{"compound": "orthorhombic Ca4SnSiO8", "space_group": "Cmmm, orthorhombic", "method": "SevenNet-0 (machine-learned potential)", "formation energy [eV/atom]": -2.65}
{"compound": "orthorhombic SnNi2AuIn2", "space_group": "Cmmm, orthorhombic", "method": "TPSS", "remark": "doubtful: it includes the strain energy of another functional's geometry", "formation energy [eV/atom]": -0.15}
{"compound": "hexagonal PtZn2Ge", "space_group": "P6_3/mmc, hexagonal", "method": "vdW-DF-C09", "remark": "doubtful: it includes the strain energy of another functional's geometry", "formation energy [eV/atom]": -0.25}
{"compound": "cubic Ge4Te3Se", "space_group": "Pm-3m, cubic", "method": "rMS-RPBEl", "formation energy [eV/atom]": -0.05}